Calculated properties

Task: estimate the hybrid DFT (HSE06) result for a nearest-neighbor V_O–Sn_Si pair in alpha-quartz SiO2 (charge -1, spin 1/2, about C1 symmetry, nucleus: O with 2 Si at 1.60 to 1.64 Å, 3.5 Å from the atom with the most spin).
Answer: principal ¹⁷O hyperfine value (smallest in size) -30.1 MHz, principal ¹⁷O hyperfine value (middle in size) -30.4 MHz, principal ¹⁷O hyperfine value (largest in size) -36.7 MHz and core-polarization part of the isotropic ¹⁷O hyperfine coupling 0.68 MHz